First-principles data

At the r²SCAN level, La2Pd6B in R-3m, No. 166 shows a real part of the dielectric constant at a wavelength of 633 nm of 5.5 and an ε2 at 633 nm of 19. At the r²SCAN level, Sc3OS in Cmcm shows a real part of the dielectric constant at a wavelength of 633 nm of -0.75 and an ε2 at 633 nm of 12. According to r²SCAN, Pd5TlTe in P4/mmm, No. 123 has a real part of the dielectric constant at a wavelength of 633 nm of -11 and an ε2 at 633 nm of 23. At the r²SCAN level, SrPd2SbAs in I4/mmm, No. 139 shows a real part of the dielectric constant at a wavelength of 633 nm of -2.4 and an ε2 at 633 nm of 9.5. According to r²SCAN, PtCuZn3 in C2/c, No. 15 has a real part of the dielectric constant at a wavelength of 633 nm of -12 and an ε2 at 633 nm of 12. According to r²SCAN, YAu2Si2 in I4/mmm has a real part of the dielectric constant at a wavelength of 633 nm of 5.1 and an ε2 at 633 nm of 16. At the r²SCAN level, LuNiOsSi2 in I-4m2, No. 119 shows a real part of the dielectric constant at a wavelength of 633 nm of -4.7 and an ε2 at 633 nm of 21. At the r²SCAN level, WCrIr2 in I4/mmm, No. 139 shows a real part of the dielectric constant at a wavelength of 633 nm of 7.7 and an ε2 at 633 nm of 32. At the r²SCAN level, Pt3Te2 in C2/c, No. 15 shows a real part of the dielectric constant at a wavelength of 633 nm of -2.3 and an ε2 at 633 nm of 23. At the r²SCAN level, PtCu2Zn3 in P-3m1, No. 164 shows a real part of the dielectric constant at a wavelength of 633 nm of -15 and an ε2 at 633 nm of 3.9. According to r²SCAN, WMoNiP3 in C2/m, No. 12 has a real part of the dielectric constant at a wavelength of 633 nm of 6.4 and an ε2 at 633 nm of 22. According to r²SCAN, Sr3Mg7Ag2 in R-3m, No. 166 has a real part of the dielectric constant at a wavelength of 633 nm of -12 and an ε2 at 633 nm of 6.3.